R3m NiS(11-20) on P4/nmm SnO(001) was studied in r2SCAN+rVV10 (remark: this method failed a lab check: work of separation), where its work of separation equals 0.40 J/m².